Calculated properties

When an O atom (neighbours Ga at 1.96 Å (which has 4 O), In at 2.21 Å (5 O), In at 2.21 Å (5 O), In at 2.23 Å (6 O)) in low-density a-InGaZnO4 model with ρ = 5.53 g·cm⁻³ (sample 8, generated by quenching, no defect introduced, smeared by 1 eV, energy axis anchored to the peak position measured for ZnO) is calculated with LAK with a full core hole on r2SCAN geometries (remark: such values missed their lab check; a learned potential made the glass), the rising-edge energy at 0.25 Mb in the O K-edge absorption spectrum is 531.91 eV, the intensity-weighted mean energy of the O K-edge absorption (528–548 eV) is 538.38 eV, the position of the 1st of 4 absorption peaks at the O K edge is 533.7 eV, the energy of the 2nd of 4 peaks in the O K-edge XANES is 537.1 eV, the O K-edge photoabsorption peak location (no. 3 of 4) is 539.1 eV and the oxygen K-edge absorption peak energy (4th of 4 peaks) is 546.5 eV.